Relaxed structures from a DFT study of As on Se's site at the Se core of the 30° Shockley partial in ZnSe (F-43m)

They can include metastable forms and reference structures, such as a clean host or a free molecule. Learned potentials proposed many of the starting structures, and made any amorphous part.

The defect in the dipole's cell (AsSe287Zn288, charge +3), relaxed in r2SCAN:
576
Lattice="21.4935 -19.6491 0.9503 20.2659 19.6491 -1.1305 0 0 16.0278" pbc="T T T"
Se 11.005 9.375 -0.545
Zn 27.229 10.228 -0.521
Se 27.227 12.666 -0.475
Se 15.685 6.121 -0.385
Se 22.656 6.132 -0.351
Zn 24.95 6.966 -0.412
Se 17.99 9.389 -0.379
Se 24.929 9.408 -0.428
Zn 13.333 10.19 -0.443
Zn 20.305 10.21 -0.375
Se 13.359 12.659 -0.438
Se 20.318 12.664 -0.352
Zn 15.69 13.465 -0.364
Zn 22.629 13.489 -0.382
Zn 22.72 3.688 -0.27
Zn 18.009 6.936 -0.348
Se 22.67 15.945 -0.311
Zn 18.076 16.761 -0.266
Se 18.332 -0.424 -0.058
Se 25.236 -0.421 -0.074
Zn 20.621 0.414 -0.082
Zn 27.484 0.464 -0.097
Zn 11.562 -3.083 0.13
Zn 18.479 -2.874 0.08
Zn 25.427 -2.876 0.116
Se 16.187 -3.709 0.153
Se 30.205 -3.622 0.228
Zn 30.188 -6.12 0.319
Se 13.946 -7.026 0.358
Zn 9.288 -6.256 0.546
Se 9.296 -3.828 0.643
Zn 32.558 -2.912 0.574
Se 37.237 -3.72 0.662
Zn 4.718 -2.906 0.758
Se 39.699 -0.426 0.806
Se 4.791 -0.434 0.946
Se 32.771 -0.419 0.859
Zn 37.415 0.414 0.857
Zn 2.499 0.435 0.98
Se 37.586 2.861 1.059
Zn 5.097 3.712 1.211
Zn 33.081 3.784 1.205
Se 33.066 6.2 1.275
Zn 30.74 0.666 1.404
Se 9.928 2.799 1.423
Zn 7.513 6.914 1.375
Se 30.751 3.031 1.454
Se 12.185 6.112 1.534
Zn 28.408 7.018 1.46
Se 28.406 9.446 1.472
Zn 26.069 13.47 1.547
Zn 12.265 3.661 1.631
Se 26.126 6.158 1.588
Zn 14.515 6.93 1.611
Se 14.503 9.388 1.57
Se 21.461 9.392 1.627
Zn 16.828 10.201 1.623
Zn 23.767 10.214 1.585
Se 16.846 12.659 1.64
Se 23.764 12.66 1.614
Se 16.935 2.855 1.713
Se 23.89 2.86 1.742
Zn 19.25 3.671 1.74
Zn 26.156 3.723 1.661
Se 19.179 6.121 1.662
Zn 21.487 6.943 1.653
Zn 19.167 13.48 1.657
Se 19.217 15.938 1.729
Zn 21.534 16.776 1.712
Se 14.761 -0.413 1.863
Se 21.779 -0.417 1.934
Se 28.701 -0.406 1.932
Zn 17.086 0.407 1.876
Zn 24.062 0.418 1.915
Se 24.256 -16.766 2.108
Zn 19.637 -15.941 2.132
Se 19.635 -3.683 2.095
Se 26.637 -3.668 2.141
Zn 14.975 -2.871 2.11
Zn 21.937 -2.867 2.079
Se 19.701 -13.492 2.205
Se 26.66 -13.49 2.211
Zn 22.017 -12.662 2.184
Se 22.041 -10.209 2.203
Zn 17.421 -9.401 2.248
Zn 24.358 -9.394 2.217
Se 17.393 -6.953 2.23
Se 24.354 -6.935 2.183
Zn 19.7 -6.135 2.175
Zn 26.674 -6.139 2.229
Se 12.694 -3.717 2.217
Zn 28.961 -2.89 2.187
Zn 15.125 -12.665 2.298
Se 29.023 -10.26 2.301
Se 15.114 -10.232 2.343
Se 31.357 -6.948 2.342
Zn 12.75 -6.166 2.328
Zn 9.849 0.592 2.328
Zn 31.34 -9.428 2.393
Zn 10.464 -9.428 2.486
Se 10.455 -6.996 2.541
Zn 33.694 -6.174 2.511
Se 33.74 -3.697 2.579
Zn 8.116 -2.946 2.625
Zn 36.093 -2.902 2.669
Se 5.809 -3.74 2.752
Se 36.242 -0.436 2.849
Zn 40.843 0.424 2.825
Zn 5.933 0.473 2.95
Zn 33.995 0.458 2.884
Se 1.371 -0.412 2.97
Se 8.029 -0.601 3.096
Zn 36.478 3.709 3.077
Se 6.287 2.892 3.197
Se 34.154 2.884 3.187
Zn 31.911 7.011 3.296
Zn 8.67 3.628 3.399
Se 8.68 6.093 3.4
Zn 29.552 3.823 3.473
Se 29.588 6.233 3.451
Zn 11.006 6.931 3.523
Se 11.011 9.399 3.465
Zn 27.237 10.241 3.49
Se 27.236 12.678 3.532
Se 13.463 2.858 3.648
Se 15.699 6.133 3.626
Zn 24.954 6.969 3.597
Se 17.994 9.396 3.63
Se 24.936 9.411 3.58
Zn 13.339 10.202 3.567
Zn 20.308 10.215 3.634
Se 13.363 12.669 3.571
Zn 15.694 13.471 3.645
Zn 22.628 13.496 3.628
Se 27.329 2.892 3.67
Zn 15.78 3.686 3.711
Zn 22.719 3.686 3.737
Se 22.659 6.132 3.658
Zn 18.019 6.944 3.661
Se 20.317 12.668 3.657
Se 22.667 15.95 3.703
Zn 18.081 16.763 3.744
Se 20.425 2.857 3.757
Se 11.46 -0.465 3.875
Se 18.272 -0.409 3.899
Se 25.238 -0.418 3.937
Zn 13.718 0.423 3.915
Zn 20.576 0.41 3.904
Zn 27.486 0.468 3.912
Se 20.771 -16.774 4.126
Zn 23.091 -15.932 4.113
Se 16.139 -3.672 4.122
Se 23.118 -3.675 4.097
Zn 18.442 -2.857 4.073
Zn 25.428 -2.874 4.123
Se 23.172 -13.48 4.18
Zn 18.564 -12.666 4.218
Zn 25.493 -12.66 4.211
Se 18.572 -10.217 4.245
Se 25.53 -10.203 4.222
Zn 20.885 -9.396 4.209
Se 20.865 -6.943 4.181
Se 27.867 -6.933 4.243
Zn 16.216 -6.126 4.22
Zn 23.177 -6.133 4.179
Se 30.207 -3.619 4.234
Zn 11.511 -2.926 4.228
Se 16.251 -13.499 4.289
Zn 13.943 -9.398 4.339
Zn 27.858 -9.407 4.285
Se 13.915 -6.955 4.328
Zn 30.19 -6.118 4.325
Se 11.631 -10.209 4.476
Zn 9.286 -6.18 4.558
Se 9.258 -3.75 4.628
Zn 32.56 -2.911 4.581
Se 37.241 -3.715 4.67
Zn 4.707 -2.848 4.773
Se 39.701 -0.425 4.825
Se 4.767 -0.389 4.928
Se 32.772 -0.417 4.866
Zn 37.416 0.411 4.868
Zn 2.5 0.45 4.993
Se 37.588 2.857 5.065
Zn 5.085 3.723 5.183
Zn 33.084 3.79 5.211
Se 33.069 6.207 5.28
Zn 30.743 0.671 5.411
Se 9.906 2.801 5.431
Zn 7.493 6.963 5.369
Se 30.754 3.036 5.46
Se 12.191 6.12 5.54
Zn 28.41 7.024 5.468
Se 28.408 9.453 5.481
Zn 26.088 13.512 5.543
Zn 12.22 3.662 5.6
Se 26.127 6.16 5.597
Zn 14.517 6.934 5.618
Se 14.507 9.394 5.579
Se 21.472 9.404 5.634
Zn 16.83 10.204 5.63
Zn 23.778 10.232 5.59
Se 16.849 12.663 5.649
Se 23.783 12.681 5.619
Se 16.957 2.863 5.731
Se 23.888 2.86 5.75
Zn 26.154 3.724 5.669
Se 19.189 6.132 5.672
Zn 21.496 6.954 5.66
Zn 19.17 13.484 5.666
Se 19.221 15.941 5.74
Zn 21.538 16.783 5.721
Zn 10.231 0.344 5.822
Zn 19.263 3.684 5.752
Se 14.852 -0.409 5.942
Se 21.752 -0.412 5.927
Se 28.705 -0.402 5.939
Zn 17.143 0.416 5.909
Zn 24.043 0.417 5.916
Se 24.243 -16.75 6.11
Zn 19.638 -15.942 6.139
Se 19.614 -3.673 6.085
Se 26.64 -3.665 6.147
Zn 14.981 -2.861 6.125
Zn 21.922 -2.862 6.08
Se 19.707 -13.493 6.211
Se 26.652 -13.473 6.215
Zn 22.022 -12.663 6.19
Se 22.047 -10.209 6.21
Zn 17.418 -9.388 6.248
Zn 24.363 -9.393 6.223
Se 17.382 -6.939 6.22
Se 24.358 -6.934 6.189
Zn 19.692 -6.126 6.175
Zn 26.677 -6.136 6.233
Se 12.694 -3.697 6.243
Zn 28.964 -2.887 6.194
Zn 15.124 -12.643 6.298
Se 15.106 -10.205 6.33
Se 29.018 -10.222 6.304
Zn 12.748 -6.142 6.332
Zn 31.343 -9.416 6.404
Se 31.36 -6.937 6.351
Zn 10.461 -9.407 6.491
Se 10.451 -6.972 6.541
Zn 33.698 -6.169 6.521
Se 33.743 -3.692 6.588
Zn 8.145 -2.852 6.658
Zn 36.097 -2.9 6.679
Se 5.845 -3.687 6.751
Zn 40.854 0.425 6.844
Se 8.194 -0.415 6.947
Se 36.244 -0.435 6.861
Zn 5.951 0.483 6.894
Zn 33.996 0.459 6.891
Se 1.383 -0.406 6.992
Zn 36.481 3.709 7.079
Se 6.263 2.913 7.182
Se 34.156 2.885 7.191
Zn 8.632 3.688 7.332
Zn 31.911 7.015 7.3
Se 8.662 6.144 7.381
Zn 29.552 3.825 7.479
Se 29.589 6.235 7.458
Zn 11.001 6.928 7.524
Se 11.013 9.4 7.473
Zn 27.239 10.254 7.495
Se 27.238 12.696 7.534
Se 13.453 2.858 7.631
Se 15.697 6.131 7.634
Zn 24.956 6.976 7.604
Se 17.996 9.397 7.637
Se 24.939 9.419 7.587
Zn 13.34 10.202 7.576
Zn 20.311 10.218 7.639
Se 13.365 12.67 7.58
Zn 22.638 13.503 7.631
Se 27.328 2.893 7.677
Zn 15.769 3.683 7.712
Zn 22.722 3.691 7.747
Se 22.662 6.137 7.666
Zn 18.016 6.944 7.668
Se 20.326 12.673 7.664
Zn 15.697 13.471 7.655
Se 22.689 15.959 7.708
Se 20.429 2.858 7.77
Zn 18.085 16.763 7.754
Se 11.466 -0.44 7.942
Se 18.289 -0.41 7.939
Se 25.232 -0.418 7.936
Zn 13.711 0.435 7.945
Zn 20.588 0.412 7.924
Zn 27.48 0.468 7.914
Se 20.771 -16.772 8.136
Zn 23.091 -15.928 8.117
Se 16.145 -3.679 8.134
Se 23.114 -3.675 8.094
Zn 18.447 -2.859 8.082
Zn 25.425 -2.875 8.127
Se 23.172 -13.477 8.192
Zn 18.568 -12.666 8.222
Zn 25.492 -12.655 8.217
Se 18.574 -10.216 8.242
Se 25.529 -10.198 8.233
Zn 20.887 -9.396 8.213
Se 20.864 -6.942 8.179
Zn 16.22 -6.131 8.225
Zn 23.177 -6.133 8.183
Se 30.207 -3.614 8.242
Zn 11.532 -2.863 8.247
Se 16.254 -13.499 8.281
Zn 13.944 -9.396 8.339
Zn 27.853 -9.392 8.295
Se 13.915 -6.952 8.326
Se 27.866 -6.921 8.253
Zn 30.19 -6.111 8.333
Se 11.631 -10.204 8.475
Zn 9.286 -6.165 8.555
Se 9.276 -3.723 8.629
Zn 32.561 -2.908 8.588
Se 37.245 -3.715 8.68
Zn 4.732 -2.844 8.775
Se 39.704 -0.425 8.838
Se 4.856 -0.383 8.929
Se 32.771 -0.415 8.873
Zn 37.419 0.415 8.878
Zn 2.561 0.444 8.988
Zn 9.411 0.411 8.975
Se 37.589 2.862 9.073
Zn 5.08 3.726 9.172
Zn 33.083 3.784 9.215
Se 9.796 2.834 9.345
Se 33.069 6.2 9.281
Zn 30.738 0.667 9.413
Zn 7.487 6.977 9.365
Se 30.752 3.032 9.464
Se 12.168 6.068 9.542
Zn 28.409 7.026 9.474
Se 28.407 9.456 9.487
Zn 12.17 3.589 9.565
Se 26.127 6.163 9.603
Zn 14.493 6.908 9.622
Se 14.5 9.373 9.586
Se 21.469 9.402 9.641
Zn 16.824 10.194 9.637
Zn 23.776 10.233 9.596
Se 23.786 12.684 9.627
Zn 26.093 13.509 9.551
Se 16.94 2.849 9.737
Zn 26.157 3.726 9.676
Se 19.181 6.125 9.679
Zn 21.489 6.952 9.667
Se 16.852 12.656 9.657
Zn 19.173 13.481 9.673
Se 19.233 15.94 9.748
Zn 21.554 16.777 9.726
Se 23.891 2.861 9.758
Zn 19.251 3.675 9.76
Se 21.769 -0.415 9.937
Se 28.699 -0.405 9.942
Zn 17.12 0.404 9.935
Zn 24.055 0.418 9.924
Se 14.814 -0.432 9.995
Se 24.247 -16.754 10.115
Zn 19.641 -15.941 10.149
Se 19.627 -3.68 10.088
Zn 14.999 -2.882 10.144
Zn 21.932 -2.866 10.085
Se 19.705 -13.492 10.22
Se 26.651 -13.472 10.224
Zn 22.023 -12.663 10.201
Se 22.045 -10.209 10.219
Zn 17.423 -9.4 10.249
Zn 24.362 -9.395 10.235
Se 17.391 -6.952 10.219
Se 24.355 -6.935 10.197
Zn 19.698 -6.133 10.179
Zn 26.675 -6.139 10.246
Se 26.636 -3.667 10.154
Zn 28.96 -2.889 10.201
Zn 15.128 -12.665 10.294
Se 15.116 -10.231 10.314
Se 29.015 -10.211 10.312
Zn 12.751 -6.159 10.336
Se 12.701 -3.701 10.258
Zn 31.341 -9.412 10.406
Se 31.359 -6.934 10.357
Zn 10.462 -9.411 10.493
Se 10.45 -6.973 10.537
Zn 33.697 -6.168 10.527
Se 33.741 -3.692 10.594
Zn 8.185 -2.91 10.68
Zn 36.095 -2.9 10.684
Se 5.864 -3.684 10.766
Zn 40.873 0.423 10.846
Se 36.24 -0.434 10.865
Zn 6.024 0.476 10.91
Zn 33.993 0.459 10.898
Se 1.413 -0.409 10.982
Se 8.292 -0.442 10.952
Zn 36.478 3.71 11.088
Se 6.255 2.905 11.185
Se 34.154 2.885 11.199
Zn 8.6 3.709 11.294
Zn 31.909 6.998 11.302
Se 8.655 6.152 11.381
Zn 29.551 3.817 11.484
Se 29.586 6.227 11.461
Zn 10.997 6.929 11.512
Se 11.01 9.398 11.474
Zn 27.232 10.242 11.504
Se 27.23 12.684 11.546
Se 13.399 2.772 11.628
Se 15.675 6.097 11.638
Zn 24.952 6.973 11.61
Se 17.988 9.383 11.644
Se 24.933 9.416 11.594
Zn 13.338 10.199 11.577
Zn 20.305 10.211 11.647
Se 13.363 12.666 11.584
Zn 22.639 13.495 11.643
Se 27.328 2.889 11.683
Zn 15.727 3.642 11.708
Se 22.658 6.135 11.672
Zn 17.998 6.926 11.673
Se 20.327 12.667 11.672
Zn 15.694 13.468 11.658
Se 22.696 15.955 11.722
Se 20.428 2.855 11.774
Zn 22.721 3.689 11.753
Zn 18.081 16.762 11.754
Se 18.306 -0.42 11.943
Se 25.236 -0.421 11.945
Zn 20.602 0.41 11.927
Zn 27.483 0.464 11.922
Zn 13.768 0.375 12.048
Se 20.779 -16.774 12.145
Zn 23.1 -15.936 12.125
Se 16.177 -3.707 12.134
Se 23.115 -3.677 12.104
Zn 18.471 -2.87 12.088
Zn 25.426 -2.877 12.136
Se 23.176 -13.484 12.203
Zn 18.563 -12.666 12.229
Zn 25.497 -12.663 12.23
Se 25.53 -10.205 12.246
Zn 20.882 -9.397 12.221
Se 20.861 -6.944 12.188
Zn 16.231 -6.161 12.229
Zn 23.175 -6.135 12.192
Se 30.205 -3.619 12.249
Se 16.249 -13.498 12.293
Se 18.568 -10.217 12.252
Zn 13.956 -9.458 12.326
Zn 27.857 -9.409 12.317
Se 13.94 -7.024 12.296
Se 27.865 -6.934 12.266
Zn 30.188 -6.117 12.342
Zn 11.62 -3.155 12.357
Se 11.63 -10.224 12.474
Zn 9.283 -6.221 12.569
Zn 32.558 -2.911 12.595
Se 9.296 -3.778 12.651
Se 37.242 -3.717 12.684
Zn 4.746 -2.891 12.805
Se 11.623 -0.711 12.805
Se 39.703 -0.426 12.831
Se 4.894 -0.406 12.923
Se 32.77 -0.418 12.88
Zn 37.418 0.415 12.88
Zn 9.423 0.465 12.898
Zn 2.56 0.43 12.986
Se 37.589 2.862 13.08
Zn 5.091 3.719 13.186
Zn 33.081 3.783 13.224
Se 9.81 2.846 13.297
Se 33.066 6.199 13.291
Zn 30.739 0.665 13.422
Zn 7.511 6.925 13.407
Se 30.751 3.03 13.472
Se 12.164 6.085 13.537
Zn 28.405 7.007 13.479
Se 28.398 9.433 13.491
Zn 12.187 3.624 13.557
Se 26.122 6.153 13.608
Zn 14.496 6.912 13.625
Se 14.497 9.374 13.589
Se 21.474 9.407 13.647
Zn 16.822 10.192 13.643
Zn 23.782 10.245 13.605
Se 23.807 12.701 13.636
Zn 26.12 13.541 13.568
Se 16.938 2.847 13.736
Zn 26.155 3.718 13.682
Se 19.181 6.127 13.683
Zn 21.491 6.956 13.672
Se 16.846 12.653 13.661
Zn 19.166 13.477 13.678
Se 19.219 15.936 13.75
Zn 21.534 16.776 13.73
Se 23.889 2.857 13.763
Zn 19.251 3.679 13.761
Se 21.771 -0.417 13.947
Zn 24.057 0.414 13.931
Se 14.925 -0.469 14.039
Se 28.701 -0.407 13.951
Zn 17.206 0.415 13.96
Se 24.26 -16.767 14.13
Se 19.63 -3.684 14.104
Zn 21.934 -2.867 14.096
Zn 19.641 -15.942 14.155
Se 19.702 -13.492 14.227
Se 26.66 -13.488 14.241
Zn 22.018 -12.664 14.207
Se 22.041 -10.211 14.225
Zn 24.359 -9.397 14.242
Se 17.387 -6.955 14.238
Se 24.354 -6.937 14.205
Zn 19.696 -6.136 14.19
Se 26.636 -3.67 14.162
Zn 15.057 -2.939 14.158
Zn 28.96 -2.891 14.209
Zn 15.123 -12.661 14.31
Se 29.021 -10.252 14.333
Se 15.105 -10.227 14.341
Zn 17.415 -9.404 14.262
Zn 26.674 -6.141 14.254
Se 12.844 -3.958 14.279
Zn 31.34 -9.428 14.416
Se 31.356 -6.947 14.365
Zn 12.803 -6.373 14.353
Zn 10.456 -9.457 14.499
Se 10.454 -7.027 14.544
Zn 33.693 -6.174 14.533
Se 33.739 -3.697 14.6
Zn 8.291 -2.851 14.71
Zn 36.092 -2.902 14.69
Se 5.941 -3.635 14.78
Zn 40.858 0.424 14.841
Se 36.241 -0.436 14.868
Zn 33.993 0.458 14.904
Se 1.395 -0.411 14.973
Zn 5.588 0.587 14.991
Se 8.957 -0.452 15.145
Zn 36.477 3.71 15.095
Se 6.28 2.868 15.211
Se 34.153 2.884 15.207
As 11.393 -0.761 15.256
Zn 31.908 6.997 15.315
Zn 8.681 3.544 15.353
Se 8.676 6.03 15.419
Zn 29.551 3.816 15.493
Se 29.585 6.225 15.471
Zn 10.995 6.902 15.532
Se 13.404 2.89 15.63
Se 27.327 2.888 15.691
Zn 15.761 3.673 15.718
Se 20.427 2.856 15.777
Zn 13.62 0.499 15.879
Zn 23.099 -15.936 16.138
Se 23.116 -3.677 16.114
Se 20.777 -16.774 16.15
Se 23.172 -13.485 16.206
Zn 18.561 -12.666 16.238
Zn 25.492 -12.665 16.239
Se 25.529 -10.208 16.25
Zn 20.88 -9.397 16.228
Se 20.861 -6.944 16.198
Zn 23.174 -6.134 16.199
Se 16.247 -13.498 16.304
Se 18.566 -10.218 16.263
Zn 27.858 -9.414 16.32
Se 27.866 -6.939 16.27
Zn 16.234 -6.161 16.252
Zn 13.956 -9.459 16.375
Se 11.628 -10.226 16.493
